formula; symmetry; functional; result
Pt7Ir2B; R3m; DFT (LDA); "TD-DFT reflectivity R at λ = 58.4 nm 30.1 %; TD-DFT reflectivity R at λ = 30.4 nm 3.18 %; TD-DFT optical penetration depth δp at λ = 58.4 nm 3.9 nm; TD-DFT optical penetration depth δp at λ = 30.4 nm 10.3 nm"
Os2Zr; I4/mmm; DFT (LDA); "TD-DFT reflectivity R at λ = 58.4 nm 24.0 %; TD-DFT reflectivity R at λ = 30.4 nm 2.31 %; TD-DFT optical penetration depth δp at λ = 58.4 nm 6.6 nm; TD-DFT optical penetration depth δp at λ = 30.4 nm 12.6 nm"
BeScB4; Cmmm; DFT (LDA); "TD-DFT reflectivity R at λ = 58.4 nm 25.6 %; TD-DFT reflectivity R at λ = 30.4 nm 2.43 %; TD-DFT optical penetration depth δp at λ = 58.4 nm 11.0 nm; TD-DFT optical penetration depth δp at λ = 30.4 nm 11.7 nm"
dilithium selenide (Li2Se); Pnma; DFT-r2SCAN; "TD-DFT reflectivity R at λ = 58.4 nm 2.8 %; TD-DFT reflectivity R at λ = 30.4 nm 0.08 %; TD-DFT optical penetration depth δp at λ = 58.4 nm 39.5 nm; TD-DFT optical penetration depth δp at λ = 30.4 nm 417.3 nm; ratio of the absorption depth at 30.4 nm to that at 58.4 nm 10.6"
Ir15Mo3Li2; Cmmm; DFT-r2SCAN; "TD-DFT reflectivity R at λ = 58.4 nm 31.6 %; TD-DFT reflectivity R at λ = 30.4 nm 2.38 %; TD-DFT optical penetration depth δp at λ = 58.4 nm 3.8 nm; TD-DFT optical penetration depth δp at λ = 30.4 nm 10.8 nm"
Al2Ru4SiB2; P4/mmm; DFT-r2SCAN; "TD-DFT reflectivity R at λ = 58.4 nm 28.5 %; TD-DFT reflectivity R at λ = 30.4 nm 1.15 %; TD-DFT optical penetration depth δp at λ = 58.4 nm 7.1 nm; TD-DFT optical penetration depth δp at λ = 30.4 nm 22.3 nm"
BePtOs2; P4mm; DFT-r2SCAN; "TD-DFT reflectivity R at λ = 58.4 nm 31.6 %; TD-DFT reflectivity R at λ = 30.4 nm 1.7 %; TD-DFT optical penetration depth δp at λ = 58.4 nm 4.4 nm; TD-DFT optical penetration depth δp at λ = 30.4 nm 17.2 nm"
SiP2; P-421m; DFT (LDA); "TD-DFT reflectivity R at λ = 58.4 nm 7.5 %; TD-DFT reflectivity R at λ = 30.4 nm 0.19 %; TD-DFT optical penetration depth δp at λ = 58.4 nm 44.4 nm; TD-DFT optical penetration depth δp at λ = 30.4 nm 259.9 nm; ratio of the absorption depth at 30.4 nm to that at 58.4 nm 5.9"
BeRu2O; P3m1; DFT-r2SCAN; "TD-DFT reflectivity R at λ = 58.4 nm 29.1 %; TD-DFT reflectivity R at λ = 30.4 nm 1.04 %; TD-DFT optical penetration depth δp at λ = 58.4 nm 4.1 nm; TD-DFT optical penetration depth δp at λ = 30.4 nm 20.1 nm"
K7Li4Ca4Ag4; I4/mmm; DFT-r2SCAN; "TD-DFT reflectivity R at λ = 58.4 nm 0.50 %; TD-DFT reflectivity R at λ = 30.4 nm 0.36 %; TD-DFT optical penetration depth δp at λ = 58.4 nm 37.7 nm; TD-DFT optical penetration depth δp at λ = 30.4 nm 35.2 nm"
LiICl6; R-3; DFT (LDA); "TD-DFT reflectivity R at λ = 58.4 nm 8.4 %; TD-DFT reflectivity R at λ = 30.4 nm 0.27 %; TD-DFT optical penetration depth δp at λ = 58.4 nm 11.9 nm; TD-DFT optical penetration depth δp at λ = 30.4 nm 296.5 nm; ratio of the absorption depth at 30.4 nm to that at 58.4 nm 24.9"
cobalt monoboride (CoB); Pnma; DFT-r2SCAN; "TD-DFT reflectivity R at λ = 58.4 nm 36.5 %; TD-DFT reflectivity R at λ = 30.4 nm 1.58 %; TD-DFT optical penetration depth δp at λ = 58.4 nm 5.2 nm; TD-DFT optical penetration depth δp at λ = 30.4 nm 20.5 nm"
BeIrRuO; P3m1; DFT-r2SCAN; "TD-DFT reflectivity R at λ = 58.4 nm 29.5 %; TD-DFT reflectivity R at λ = 30.4 nm 1.55 %; TD-DFT optical penetration depth δp at λ = 58.4 nm 3.9 nm; TD-DFT optical penetration depth δp at λ = 30.4 nm 17.0 nm"
BeMgCs2Cl6; Fm-3m; DFT (LDA); "TD-DFT reflectivity R at λ = 58.4 nm 16.4 %; TD-DFT reflectivity R at λ = 30.4 nm 0.45 %; TD-DFT optical penetration depth δp at λ = 58.4 nm 8.8 nm; TD-DFT optical penetration depth δp at λ = 30.4 nm 149.7 nm; ratio of the absorption depth at 30.4 nm to that at 58.4 nm 16.9"